Within HSE06, the (2 0 -1) monoclinic KCr5S8 surface (C2/m, #12) (terminated by a half-occupied layer of K over CrS, from the bulk band edges) is found to have a CBM depth below vacuum of 2.99 eV. Within HSE06, the (1 0 0) monoclinic CsNH2SO3 surface (P21/c, #14) (terminated by H over O, from the bulk band edges) is found to have a CBM depth below vacuum of 0.01 eV.